Computed values

Calculations on a C<sub>Zn</sub> center in MgZnSe<sub>2</sub> (P-4m2) (ordered alloy) with r2SCAN+rVV10 (remark: the spin is unsure) yield a m<sub>loc</sub>(C), q = -1, PAW-sphere projection of 0.42 μB and a m<sub>loc</sub>(C), q = -2, PAW-sphere projection of 0.79 μB.